First-principles data

[rev-vdW-DF2] reaction Hf(cyclo[CCHCHCHCH])CpCl* → HfCpCl* + cyclo[CCHCHCHCH]* on Hf/N-terminated HfN(100): Hf-C distance in the transition state (breaking bond) = 4.12 Å, magnitude of the transition state's imaginary frequency (rigid slab) = 7 cm-1, net Bader charge on the adsorbate in the transition state = -1.46 e, zero-point correction to the forward barrier = -0.04 eV